Crystal, Symmetry, System, Functional, Remark, Specific surface energy [J m-2]
ordered Cs0.25K0.25Na0.5Li3SiO4(130), I4/m, -, r2SCAN meta-GGA, -, 0.8
Rh3SbTe2(131), Cmcm, -, r2SCAN+rVV10, -, 0.9
ordered Ba0.75Sr2.25BiIBr2(11-1), C2, -, r2SCAN meta-GGA, -, 0.3
NiPbBi2(001), Pnma, non-spin-polarized, r2SCAN meta-GGA, -, 0.2
ordered MgIn0.25Ga1.75Te4(111), P-4, -, r2SCAN meta-GGA, -, 0.4
CdScHf2N2(10-10), P63/mmc, -, r2SCAN meta-GGA, -, 1.6
BaB2O4(01-15), R-3, -, r2SCAN meta-GGA, -, 0.4
In2SnS4(210), Pnma, -, r2SCAN+rVV10, -, 0.5
CaBiAlTiO6, R3, (02-21) surface, r2SCAN meta-GGA, -, 1.1
LiVO3·H2O, P21/m, (101) surface, r2SCAN+rVV10, -, 0.5
Na2C2O4(100), P21/c, -, r2SCAN+rVV10, -, 0.5
Ca3NTe(310), Pm-3m, -, r2SCAN meta-GGA, -, 0.4
ZnBeSi2N4, I-4, (102) surface, r2SCAN meta-GGA, -, 2.5
BaGe3(0001), P63/mmc, -, r2SCAN+rVV10, -, 0.5
BaRh2P4(321), I4/mmm, -, r2SCAN meta-GGA, -, 0.7
ordered Cs2Li2CuGaSe2.5S1.5(001), P2, -, r2SCAN meta-GGA, -, 0.3
K2Pb2Te3(301), I213, -, r2SCAN+rVV10, -, 0.3
NaSbO2, C2/c, (010) surface, r2SCAN meta-GGA, -, 0.1
BiCoS(210), P213, non-spin-polarized, r2SCAN+rVV10, -, 1.0
epsilon-NiIn(20-21), P6/mmm, non-spin-polarized, r2SCAN meta-GGA, -, 1.3
Na3PtAg2Sn3(312), Cmc21, -, r2SCAN meta-GGA, -, 0.5
Al14P8Te9(100), P21, -, r2SCAN meta-GGA, -, 0.3
In2Ta4O11(11-26), R-3c, -, r2SCAN meta-GGA, -, 0.8
ordered Ge0.5Si0.5Se2(100), P21, -, r2SCAN+D4, -, 0.1
A15 Ti3Pt(221), -, -, r2SCAN meta-GGA, -, 2.3
BaZnIn6(111), P4/mmm, -, r2SCAN meta-GGA, -, 0.5
BaCu2Si2(112), I4/mmm, -, r2SCAN meta-GGA, -, 0.7
Ba2PbWO6(011), C2/m, -, r2SCAN meta-GGA, perhaps lowered by a distortion, 0.4
RbGaSe2(110), C2/c, -, r2SCAN+rVV10, -, 0.4
Tb2Ni2O7(110), Fd-3m, non-spin-polarized, r2SCAN meta-GGA, -, 1.9
perovskite KTaO3(310), -, -, r2SCAN meta-GGA, -, 1.1
PtIn(10-1), C2/m, -, r2SCAN meta-GGA, -, 1.2